First-principles data

Formula; Symmetry; Case; Method; Remark; Result
cubic Cu₄NiZr; F-43m, #216; -; OFR2; -; ΔHf -0.2 eV per atom
triclinic Ga₂Li₂SeSTe₂; P1, #1; -; PET-OMAD-S+D3(BJ) (machine-learned potential); -; bulk elastic modulus 38 GPa
trigonal Zn₂HgTe₃; P3m1, #156; -; Stillinger-Weber (force field); -; atomic volume 30 Å³/atom
tetragonal SnZrTiHf; P4mm, #99; -; DFT-PBEsol; -; "ρλ figure of merit for basal-plane transport 9.348 10⁻¹⁶ Ω m²; (ρλ)_c 20.09 10⁻¹⁶ Ω m²"
tetragonal AlMoNb₂; P4₂/mmc, #131; -; DFT-PBEsol; -; density of states N(E) averaged over approximately EF ± 0.2 eV 1.144 states/eV per atom
orthorhombic GaZn₂Ir₆Hf₃; Immm, #71; -; MACE-MPA-0 (machine-learned potential); without LO-TO splitting; ω_max(Γ) 183 1/cm
trigonal Au₂Ca₂PSb; P3m1, #156; 4 GPa; DFT-PBEsol; -; atomic volume 21 Å³/atom
Ta2NbV3Mn6; Cmmm; +3% biaxial strain in the (010) plane, other dimensions held; hybrid DFT (HSE06); -; theoretical E_gap 0.0 eV
tetragonal ZnPdLaGe₂; I-4m2, #119; (110) plane strained biaxially by +1%; DFT (r2SCAN); -; atomic volume 20 Å³/atom
KPtO6I; P312; +0.75% biaxial strain in the (11-20) plane; DFT (r2SCAN); -; low-frequency dielectric constant 7
orthorhombic Mg₄SO₃; Amm2, #38; -; MACE-MPA-0 (machine-learned potential); -; "shear sound speed (polycrystalline) 3.177 km/s; ΘD (elastic) 430.3 K"
cubic BiK₂Rb; Fm-3m, #225; -; DFT-PBEsol; -; atomic volume 40 Å³/atom
monoclinic Nb₄C₃; C2/m, #12; -; r2SCAN-L; -; density of states N(E) averaged over approximately EF ± 0.2 eV 0.413 states/eV per atom
cubic manganese hexafluorozirconate; -; -; DFT (r2SCAN); -; ΔHf -3.6 eV per atom
hexagonal RhScSi; P-62m, #189; -; hybrid DFT (HSE06); doubtful: it includes the strain energy of another functional's geometry; ΔHf -1.3 eV per atom
K3RbBr4; Cmmm; -; DFT-PBEsol; -; atomic volume 36 Å³/atom